First-principles data

Crystal & System & Method & Remark & Result \\
\hline
otherwise bare Si(001)-2×1 with a single-atomic-layer Ge termination & reaction SiCl3* → SiCl2* + Cl* (decomposition of an adsorbed fragment; the group's Cl moves to a surface Ge atom that is two bonds from its site, and its Si atom bonds to a surface Ge atom that is two bonds from its site) at the two atoms of one dimer (Ge-SiCl3 and Ge-Cl), slab model with a 2.36 nm² lateral cell & HSE06-D3(BJ)//r2SCAN+rVV10 & r2SCAN+rVV10 missed its lab check on barriers; a state with two lone dangling bonds may have a lower, spin-polarized form & barrier height 1.33 eV; energy barrier of the reverse step 1.00 eV \\
a-SiO2 with a surface Si-CH3 concentration of 4.1 × 10¹⁴ cm⁻² & etch step (*O)3Si(CH3) + HF(g) + H2O(g) → (*O)2SiF(CH3) + *OH + H2O(g) (HF breaking the Si-O back bond, with H2O as the proton's relay), initial coordination shell of the reacting Si: 3 O at 1.61, 1.64 and 1.66 Å plus 1 C at 1.84 Å, scissile bond 1.66 Å, supercell area 1.45 nm² & rev-vdW-DF2//r2SCAN+rVV10 & r2SCAN+rVV10 missed its lab check on barriers; may include the release of crowding strain; one patch of a glass that a learned potential made; one site of one small amorphous model & E_act (adsorbed reactants → TS) 0.96 eV; TS energy relative to isolated reactants -0.12 eV; reverse activation barrier with respect to the adsorbed final state 2.12 eV \\
Si(100)(2×1)-Cl, one Cl atop each dimer atom & etch step (*Si)GeCl3 + Cl(g) → *Si• + GeCl4(g) (Cl• breaking the last Ge-Si back bond, from the Ge side; once the site has reacted with 2 Cl2; Ge in place of the reacting Si atom), periodic surface cell, 1.18 nm² in area & r2SCAN+rVV10 & this method missed its lab check on barriers; a lower path may exist; includes the strain of a crowded layer; semilocal DFT tends to lower or remove radicals' barriers & E(TS) − E(adsorbed state) 0.44 eV \\
β-Si3N4(0001) terminated with 6.0 NH2 and 6.0 NH groups per nm² & reaction N-H* + GaEt3 → N-GaEt2* + C2H6 (first ligand exchange), slab model with a 1.50 nm² lateral cell & ωB97M-V//r2SCAN+rVV10 with a CCSD(T) cluster correction & r2SCAN+rVV10 missed its lab check on barriers & barrier height referenced to the adsorbed state 1.58 eV; E_TS relative to separated reactants 0.31 eV; E_b,rev referenced to the adsorbed products 1.61 eV; overall reaction barrier, maximum energy rise from any state to a subsequent state, including product desorption 1.58 eV \\
amorphous HfO2 with 6.7 OH per 100 Å² of surface & reaction O-H* + Hf(MeCp)2Me2 → O-Hf(MeCp)Me2* + MeCpH (Hf(MeCp)2Me2 = dimethylbis(methylcyclopentadienyl)hafnium), 1.19 nm² of surface per supercell & r2SCAN+rVV10 & this method missed its lab check on barriers; a lower path may exist; crowded by its periodic images; one patch of a glass that a learned potential made & surface reaction barrier starting from the adsorbed state 1.36 eV; E_TS relative to the separated reactants -0.05 eV \\
hydroxylated α-Al2O3(0001) surface (15.3 bridging OH nm⁻²) & reaction O-H* + SiH2Cl2 → O-SiH2Cl* + HCl (first ligand exchange), slab model with a 1.37 nm² lateral cell & rev-vdW-DF2//r2SCAN+rVV10 & r2SCAN+rVV10 missed its lab check on barriers & barrier height referenced to the adsorbed state 0.31 eV; E_TS relative to separated reactants -0.20 eV; reverse barrier (from the adsorbed state) 0.29 eV; overall reaction barrier, maximum energy rise from any state to a subsequent state, including product desorption 0.62 eV \\